Simulation summary

| Crystal | Space group | Theory | Lowest q = 0 optical phonon frequency ν_opt (minus sign if imaginary) [1/cm] |
|---|---|---|---|
| W2Ga | I4/mcm, No. 140 | HSE | 90.01 |